Computed values

Ag2SnTe3 (Cmc21), (110) surface, 6.7 Å film by LDA => electron affinity χ 4.37 eV